Simulation summary

| compound | space group | theory | minimum nearest-neighbour distance [Å] |
|---|---|---|---|
| Fe2Ni3 | C2/m | DFT-LDA | 2.420 |